Simulation summary

Task: estimate the DFT (r2SCAN) result for InGaS3 (space group P61).
Answer: In c-axis RMS displacement at 298 K 0.118 Å, rms vibrational amplitude of indium in a direction perpendicular to c at 298 K 0.114 Å, Ga c-axis RMS displacement at 298 K 0.105 Å, rms vibrational amplitude of gallium in a direction perpendicular to c at 298 K 0.110 Å, S c-axis RMS displacement at 298 K 0.109 Å and rms vibrational amplitude of sulfur in a direction perpendicular to c at 298 K 0.112 Å

Task: estimate the DFT (r2SCAN) result for CaZr₂TeO₈ (space group Cmmm, #65).
Answer: root-mean-square displacement of calcium atoms along a at 298 K 0.103 Å, square root of the b-axis mean-square displacement of Ca at 298 K 0.069 Å, Ca c-axis RMS displacement at 298 K 0.062 Å, root-mean-square displacement of zirconium atoms along a at 298 K 0.057 Å, square root of the b-axis mean-square displacement of Zr at 298 K 0.078 Å and Zr c-axis RMS displacement at 298 K 0.055 Å

Task: estimate the DFT (r2SCAN) result for Bi₄O₃(BO₃)₂ (space group P2₁/c, #14).
Answer: root-mean-square displacement of bismuth atoms along a at 298 K 0.089 Å, square root of the b-axis mean-square displacement of Bi at 298 K 0.092 Å, Bi c-axis RMS displacement at 298 K 0.084 Å, root-mean-square displacement of boron atoms along a at 298 K 0.089 Å, square root of the b-axis mean-square displacement of B at 298 K 0.100 Å and B c-axis RMS displacement at 298 K 0.082 Å

Q: What does r²SCAN+rVV10 give for Sr2Bi2O2Te3 (space group C2/m)?
A: The root-mean-square displacement of strontium atoms along a at 298 K is 0.112 Å, the square root of the b-axis mean-square displacement of Sr at 298 K is 0.106 Å, the Sr c-axis RMS displacement at 298 K is 0.109 Å, the root-mean-square displacement of bismuth atoms along a at 298 K is 0.113 Å, the square root of the b-axis mean-square displacement of Bi at 298 K is 0.103 Å and the Bi c-axis RMS displacement at 298 K is 0.098 Å.

Q: What does r²SCAN+U+rVV10 give for Cs₂NiO₂ (space group I4/mmm, #139)?
A: The Cs c-axis RMS displacement at 298 K is 0.148 Å, the rms vibrational amplitude of cesium in a direction perpendicular to c at 298 K is 0.144 Å, the Ni c-axis RMS displacement at 298 K is 0.140 Å, the rms vibrational amplitude of nickel in a direction perpendicular to c at 298 K is 0.134 Å, the O c-axis RMS displacement at 298 K is 0.143 Å and the rms vibrational amplitude of oxygen in a direction perpendicular to c at 298 K is 0.170 Å.

Q: What does r²SCAN+U give for NiInF6 (space group P-1)?
A: The root-mean-square displacement of nickel atoms along a at 298 K is 0.082 Å, the square root of the b-axis mean-square displacement of Ni at 298 K is 0.083 Å, the Ni c-axis RMS displacement at 298 K is 0.079 Å, the root-mean-square displacement of indium atoms along a at 298 K is 0.090 Å, the square root of the b-axis mean-square displacement of In at 298 K is 0.091 Å and the In c-axis RMS displacement at 298 K is 0.085 Å.

Q: What does DFT (r2SCAN) give for CaAlAsO (space group P6₃mc, #186)?
A: The O c-axis RMS displacement at 298 K is 0.081 Å and the rms vibrational amplitude of oxygen in a direction perpendicular to c at 298 K is 0.096 Å.

Task: estimate the r²SCAN+U result for Sr₂Co(SeO₃)₃ (space group P1̄, #2).
Answer: root-mean-square displacement of selenium atoms along a at 298 K 0.098 Å, square root of the b-axis mean-square displacement of Se at 298 K 0.090 Å, Se c-axis RMS displacement at 298 K 0.093 Å, root-mean-square displacement of oxygen atoms along a at 298 K 0.122 Å, square root of the b-axis mean-square displacement of O at 298 K 0.123 Å and O c-axis RMS displacement at 298 K 0.121 Å

Q: What does DFT (r2SCAN) give for CuTi₂O₅ (space group C2/c, #15)?
A: The root-mean-square displacement of oxygen atoms along a at 298 K is 0.085 Å, the square root of the b-axis mean-square displacement of O at 298 K is 0.076 Å and the O c-axis RMS displacement at 298 K is 0.078 Å.

Q: What does DFT (r2SCAN) give for 6H-perovskite Ba₃ZnIr₂O₉?
A: The O c-axis RMS displacement at 298 K is 0.094 Å and the rms vibrational amplitude of oxygen in a direction perpendicular to c at 298 K is 0.094 Å.

Q: What does DFT (r2SCAN) give for La₅Pd₂O₁₂ (space group C2/m, #12)?
A: The root-mean-square displacement of oxygen atoms along a at 298 K is 0.084 Å, the square root of the b-axis mean-square displacement of O at 298 K is 0.081 Å and the O c-axis RMS displacement at 298 K is 0.086 Å.

Task: estimate the r²SCAN+rVV10 result for InGeSe (space group R3̄m, #166).
Answer: In c-axis RMS displacement at 298 K 0.119 Å, rms vibrational amplitude of indium in a direction perpendicular to c at 298 K 0.113 Å, Ge c-axis RMS displacement at 298 K 0.112 Å, rms vibrational amplitude of germanium in a direction perpendicular to c at 298 K 0.098 Å, Se c-axis RMS displacement at 298 K 0.119 Å and rms vibrational amplitude of selenium in a direction perpendicular to c at 298 K 0.108 Å

Task: estimate the r²SCAN+U result for Bi₂CoMnO₆ (space group C2/c, #15).
Answer: root-mean-square displacement of bismuth atoms along a at 298 K 0.080 Å, square root of the b-axis mean-square displacement of Bi at 298 K 0.078 Å, Bi c-axis RMS displacement at 298 K 0.077 Å, root-mean-square displacement of cobalt atoms along a at 298 K 0.070 Å, square root of the b-axis mean-square displacement of Co at 298 K 0.072 Å and Co c-axis RMS displacement at 298 K 0.071 Å

Q: What does r²SCAN+rVV10 give for ReO₂Cl₃ (space group Pnnm, #58)?
A: The root-mean-square displacement of chlorine atoms along a at 298 K is 0.151 Å, the square root of the b-axis mean-square displacement of Cl at 298 K is 0.149 Å and the Cl c-axis RMS displacement at 298 K is 0.173 Å.

Q: What does r²SCAN+rVV10 give for anticotunnite Cs₂S?
A: The root-mean-square displacement of cesium atoms along a at 298 K is 0.187 Å, the square root of the b-axis mean-square displacement of Cs at 298 K is 0.176 Å, the Cs c-axis RMS displacement at 298 K is 0.170 Å, the root-mean-square displacement of sulfur atoms along a at 298 K is 0.181 Å, the square root of the b-axis mean-square displacement of S at 298 K is 0.163 Å and the S c-axis RMS displacement at 298 K is 0.164 Å.

Task: estimate the r²SCAN+U result for NiMoF₆ (space group R3̄, #148).
Answer: Ni c-axis RMS displacement at 298 K 0.083 Å, rms vibrational amplitude of nickel in a direction perpendicular to c at 298 K 0.090 Å, Mo c-axis RMS displacement at 298 K 0.077 Å, rms vibrational amplitude of molybdenum in a direction perpendicular to c at 298 K 0.083 Å, F c-axis RMS displacement at 298 K 0.121 Å and rms vibrational amplitude of fluorine in a direction perpendicular to c at 298 K 0.114 Å

Task: estimate the DFT (r2SCAN) result for BaSrSn (space group Pnma, #62).
Answer: root-mean-square displacement of barium atoms along a at 298 K 0.133 Å, square root of the b-axis mean-square displacement of Ba at 298 K 0.146 Å, Ba c-axis RMS displacement at 298 K 0.137 Å, root-mean-square displacement of strontium atoms along a at 298 K 0.136 Å, square root of the b-axis mean-square displacement of Sr at 298 K 0.118 Å and Sr c-axis RMS displacement at 298 K 0.121 Å

Q: What does DFT (r2SCAN) give for palmierite-type Sr₃(PO₄)₂?
A: The Sr c-axis RMS displacement at 298 K is 0.074 Å, the rms vibrational amplitude of strontium in a direction perpendicular to c at 298 K is 0.100 Å, the P c-axis RMS displacement at 298 K is 0.067 Å, the rms vibrational amplitude of phosphorus in a direction perpendicular to c at 298 K is 0.071 Å, the O c-axis RMS displacement at 298 K is 0.091 Å and the rms vibrational amplitude of oxygen in a direction perpendicular to c at 298 K is 0.105 Å.

Task: estimate the DFT (r2SCAN) result for Y₆Al₂SiS₁₄ (space group P3, #143).
Answer: S c-axis RMS displacement at 298 K 0.094 Å and rms vibrational amplitude of sulfur in a direction perpendicular to c at 298 K 0.087 Å

Q: What does DFT (r2SCAN) give for Ba₆Os₂ON₆ (space group R3̄, #148)?
A: The N c-axis RMS displacement at 298 K is 0.133 Å and the rms vibrational amplitude of nitrogen in a direction perpendicular to c at 298 K is 0.110 Å.

Task: estimate the DFT (r2SCAN) result for Gd₃CdAlS₇ (space group P6₃, #173).
Answer: Gd c-axis RMS displacement at 298 K 0.094 Å, rms vibrational amplitude of gadolinium in a direction perpendicular to c at 298 K 0.096 Å, Cd c-axis RMS displacement at 298 K 0.090 Å, rms vibrational amplitude of cadmium in a direction perpendicular to c at 298 K 0.103 Å, Al c-axis RMS displacement at 298 K 0.078 Å and rms vibrational amplitude of aluminum in a direction perpendicular to c at 298 K 0.095 Å

Task: estimate the DFT (r2SCAN) result for LiAl(CN2)2 (space group Pbcn).
Answer: root-mean-square displacement of lithium atoms along a at 298 K 0.126 Å, square root of the b-axis mean-square displacement of Li at 298 K 0.130 Å, Li c-axis RMS displacement at 298 K 0.133 Å, root-mean-square displacement of aluminum atoms along a at 298 K 0.063 Å, square root of the b-axis mean-square displacement of Al at 298 K 0.078 Å and Al c-axis RMS displacement at 298 K 0.072 Å

Task: estimate the DFT (r2SCAN) result for NaPO₃ (space group P1̄, #2).
Answer: root-mean-square displacement of oxygen atoms along a at 298 K 0.112 Å, square root of the b-axis mean-square displacement of O at 298 K 0.116 Å and O c-axis RMS displacement at 298 K 0.117 Å

Q: What does r²SCAN+rVV10 give for CsBi₂CuS₄ (space group Cmc2₁, #36)?
A: The root-mean-square displacement of copper atoms along a at 298 K is 0.120 Å, the square root of the b-axis mean-square displacement of Cu at 298 K is 0.147 Å, the Cu c-axis RMS displacement at 298 K is 0.152 Å, the root-mean-square displacement of sulfur atoms along a at 298 K is 0.109 Å, the square root of the b-axis mean-square displacement of S at 298 K is 0.119 Å and the S c-axis RMS displacement at 298 K is 0.137 Å.